Computed values

Calculations on C28H10F8Te4 in P21/c with HSE06+D3 yield a mean Te-site bond distance (CN = 2) of 2.065 Å.
Calculations on C6H6N2OTe2 in No. 4 with r2SCAN+D3(BJ) yield a mean Te-site bond distance (CN = 2) of 1.973 Å.
Calculations on Se2Te in No. 5 with r2SCAN+D3(BJ) yield a mean Te-site bond distance (CN = 2) of 2.604 Å.